DFT results

beta-hafnium molybdate (space group No. 15) by r²SCAN -> enthalpy of formation -2.61 eV per atom
hexagonal perovskite Ba5Nb4O15 by r²SCAN -> enthalpy of formation -3.27 eV per atom
trigonal Sn5Te7 (space group No. 164) by HSE (remark: doubtful: it includes the strain energy of another functional's geometry) -> enthalpy of formation -0.20 eV per atom
orthorhombic Sr4RuGaO8 (space group No. 65) by SevenNet-l3i5 (machine-learned potential) (remark: not the ground state) -> enthalpy of formation -2.25 eV per atom
orthorhombic NbO2I (space group No. 62), 2D form, 1 ML by DFT-LDA (remark: doubtful: it includes the strain energy of another functional's geometry) -> enthalpy of formation -2.43 eV per atom
rhombohedral CsRbI2Cl12 (space group No. 166) by PET-MAD-S 1.6+D3(BJ) (machine-learned potential) -> enthalpy of formation -0.88 eV per atom
monoclinic PtNi3Si4 (space group No. 11) by r²SCAN+rVV10 -> enthalpy of formation -0.53 eV per atom
monoclinic Ca2PbSnO6 (space group No. 14) by HSE -> enthalpy of formation -2.01 eV per atom
monoclinic TiSn2S2Se4 (space group No. 12) by mBEEF (remark: doubtful: it includes the strain energy of another functional's geometry) -> enthalpy of formation -0.59 eV per atom
tetragonal Hf2Nb2Zn (space group No. 139) by GGA-PBEsol -> enthalpy of formation -0.11 eV per atom
monoclinic K2SrZn2SeS3 (space group No. 8) by SevenNet-0+D3(BJ) (machine-learned potential) -> enthalpy of formation -1.32 eV per atom
monoclinic Co5Ni4Ag3 (space group No. 8) by GGA-PBEsol -> enthalpy of formation 0.23 eV per atom
tetragonal BeNa2SiSe4 (space group No. 82) by r²SCAN -> enthalpy of formation -0.97 eV per atom
Heusler YAu2In (space group No. 225) by r²SCAN -> enthalpy of formation -0.78 eV per atom
monoclinic NiPd7B4 (space group No. 8) by BEEF-vdW -> enthalpy of formation -0.19 eV per atom
monoclinic Ti8C3N2 (space group No. 12) by HSE (remark: doubtful: it includes the strain energy of another functional's geometry) -> enthalpy of formation -1.19 eV per atom